Calculated properties

crystal, case, method, net spin moment (charge +1) [μB], net spin moment (charge 0) [μB]
monoclinic HfO₂, (Lu_Hf + Liᵢ) complex, HSE, 1, 0